Simulation summary

Within r²SCAN+rVV10, C₁₆H₁₄FeN₆S₄(011) surface in P-1, no. 2 (top layer S, then C, H, HS, H, N, C, C₂H, H, N and C₄H) is found to have an energy of occupied surface states above the valence band maximum of 0.23 eV, an E_CBM − E_SS (lowest unoccupied surface state) of 0.16 eV and a directionally averaged tensile surface stress of 0.1 N/m.

Ca₃Ga₂Si₃O₁₂ garnet(110) surface (top layer half a plane of Ga₂O₂, then O, 2 O, CaSi, 2 O, CaSi, 2 O, CaSi, 2 O, O, Ga₂O₂ and O) was studied in DFT-r2SCAN, where its energy of occupied surface states above the valence band maximum equals 0.96 eV, its E_CBM − E_SS (lowest unoccupied surface state) equals 0.57 eV and its directionally averaged tensile surface stress equals 0.3 N/m.

Within r²SCAN+U, LiNbO3-type NiTiO₃(11-20) surface (top layer O, then O and O) is found to have an energy of occupied surface states above the valence band maximum of 0.40 eV and a directionally averaged tensile surface stress of 0.7 N/m.

AgBiF₄(100) surface in P4/mmm, no. 123 (top layer half a plane of AgF₂, then BiF₂) was studied in DFT-r2SCAN, where its energy of occupied surface states above the valence band maximum equals 0.27 eV and its directionally averaged tensile surface stress equals 0.5 N/m.

Y₂As₄O₉(010) surface in P-1, no. 2 (top layer O, then Y) was studied in DFT-r2SCAN, where its energy of occupied surface states above the valence band maximum equals 0.15 eV, its E_CBM − E_SS (lowest unoccupied surface state) equals 0.42 eV and its directionally averaged tensile surface stress equals 0.2 N/m.

ordered Mg₀.₇₅Hg₀.₂₅Te(100) surface in P-43m, no. 215 (top layer half a plane of Mg, then 2 Te) was studied in r²SCAN+rVV10, where its energy of occupied surface states above the valence band maximum equals 0.51 eV and its directionally averaged tensile surface stress equals -0.1 N/m.

Within r²SCAN+rVV10, InTeCl(010) surface in P2₁/c, no. 14 (top layer Cl, then In) is found to have an energy of occupied surface states above the valence band maximum of 0.48 eV and a directionally averaged tensile surface stress of 0.1 N/m.

Ba₂Pd(AsO₄)₂(20-1) surface in C2/m, no. 12 (top layer Ba, then O) was studied in DFT-r2SCAN, where its energy of occupied surface states above the valence band maximum equals 0.19 eV and its directionally averaged tensile surface stress equals -0.4 N/m.

Within DFT-r2SCAN, Bi₂W₂O₉(100) surface in Pbcn, no. 60 (top layer half a plane of O, then O and W) is found to have an energy of occupied surface states above the valence band maximum of 0.10 eV, an E_CBM − E_SS (lowest unoccupied surface state) of 0.61 eV and a directionally averaged tensile surface stress of 1.8 N/m.

YWN₃(001) surface in C2/c, no. 15 (top layer N, then 2 N) was studied in DFT-r2SCAN, where its energy of occupied surface states above the valence band maximum equals 0.53 eV, its E_CBM − E_SS (lowest unoccupied surface state) equals 0.14 eV and its directionally averaged tensile surface stress equals 4.2 N/m.

Within DFT-r2SCAN, LaSc(PO₄)₂(10-12) surface in P-3m1, no. 164 (top layer O, then PO₃) is found to have an energy of occupied surface states above the valence band maximum of 0.59 eV and a directionally averaged tensile surface stress of 1.1 N/m.

Within DFT-r2SCAN, Ti₃Sn₇O₂₀(100) surface in Cmmm, no. 65 (top layer 5 O, then Ti₃Sn₇O₁₀) is found to have an energy of occupied surface states above the valence band maximum of 0.39 eV, an E_CBM − E_SS (lowest unoccupied surface state) of 0.49 eV and a directionally averaged tensile surface stress of 0.8 N/m.

Within DFT-r2SCAN, Sr₂OsH₆(110) surface in Fm-3m, no. 225 (top layer 2 H, then Sr₂OsH₂) is found to have an energy of occupied surface states above the valence band maximum of 0.50 eV, an E_CBM − E_SS (lowest unoccupied surface state) of 0.21 eV and a directionally averaged tensile surface stress of 0.3 N/m.

The (11-2) surface of TaVO5 in P21/c (ending in 2 O over half a plane of O and 2 V) was studied in DFT-r2SCAN, where its energy of occupied surface states above the valence band maximum equals 1.14 eV and its directionally averaged tensile surface stress equals 0.8 N/m.

Within DFT-r2SCAN, the (103) facet of Ca₂YW₂O₈(AsO₄) in I4₁/a, no. 88 (top layer Ca₂YO₂, then O) is found to have an energy of occupied surface states above the valence band maximum of 0.45 eV and a directionally averaged tensile surface stress of 0.5 N/m.

SrRuTaO₆(11-22) surface in P312, no. 149 (top layer O, then SrRuTaO₄) was studied in DFT-r2SCAN, where its energy of occupied surface states above the valence band maximum equals 1.09 eV and its directionally averaged tensile surface stress equals 1.1 N/m.

ordered Sn₀.₅Si₀.₅F₃(100) surface in Fm-3m, no. 225 (top layer F, then SnSiF₄) was studied in DFT-r2SCAN, where its energy of occupied surface states above the valence band maximum equals 0.31 eV and its directionally averaged tensile surface stress equals 0.8 N/m.

Cs₂ZnCl₄(001) surface in Pnma, no. 62 (top layer Cs, then 2 Cl) was studied in r²SCAN+rVV10, where its energy of occupied surface states above the valence band maximum equals 0.16 eV and its directionally averaged tensile surface stress equals 0.1 N/m.

The (110) surface of Bi12SnO20 in I23 (ending in half a plane of Bi over 3 O) was studied in DFT-r2SCAN, where its energy of occupied surface states above the valence band maximum equals 0.19 eV and its directionally averaged tensile surface stress equals -0.1 N/m.

Within DFT-r2SCAN, CaTi₂O₅(111) surface in Pbam, no. 55 (top layer Ca, then 2 O) is found to have an energy of occupied surface states above the valence band maximum of 0.35 eV and a directionally averaged tensile surface stress of 0.2 N/m.

NaBC₄O₈(101) surface in Cmcm, no. 63 (top layer half a plane of O, then half a plane of O, half a plane of C, half a plane of NaB, half a plane of C, half a plane of O, half a plane of O and 2 O) was studied in DFT-r2SCAN, where its energy of occupied surface states above the valence band maximum equals 0.20 eV and its directionally averaged tensile surface stress equals 0.2 N/m.

Within DFT-r2SCAN, the (101) facet of PbGaO(BO₃) in Pnma, no. 62 (top layer O, then B, Pb, 2 O, Pb and O) is found to have an energy of occupied surface states above the valence band maximum of 1.70 eV and a directionally averaged tensile surface stress of 0.5 N/m.

Within DFT-r2SCAN, double perovskite Ba₂CaMoO₆(110) surface (top layer 2 O, then Ba₂CaMoO₂) is found to have an energy of occupied surface states above the valence band maximum of 0.37 eV and a directionally averaged tensile surface stress of 0.2 N/m.

Within DFT-r2SCAN, the (110) facet of behierite (TaBO₄) (top layer 2 O, then TaB) is found to have an energy of occupied surface states above the valence band maximum of 0.21 eV and a directionally averaged tensile surface stress of 3.7 N/m.